## antipolar orthorhombic (Pbca) ZrO2 with Al on 6.25% of the cation sites and V on 6.25% of the cation sites, stress-free, one quasi-random Zr28Al2V2O64 cell
DFT (PBEsol) results
remark: not checked against measurements
E − E_mono: 60.3 meV per formula unit

## antipolar Pbca-ZrO2 with 18.8% of the host cations replaced by praseodymium and 4.69% of the oxygen sites left vacant to compensate, stress-free, Zr26Pr6O61 SQS supercell, one configuration
DFT (PBEsol) results
remark: not checked against measurements
E − E_mono: -2.5 meV per formula unit